[optB88-vdW] monoclinic Ga2AlSbAs2 in Cm (remark: doubtful: it includes the strain energy of another functional's geometry): mixing energy relative to Ga2AlSb3 and Ga2AlAs3 in the Cm structure = 18.57 meV atom⁻¹